DFT results

## NaCuC2(110) surface in No. 123, 13.1 Å thick film
PBEsol+D3(BJ) results
ionization potential: 5.23 eV

## AuAlS2(010) surface in No. 13, 3.5 Å thick film
HSE03 results
ionization potential: 5.81 eV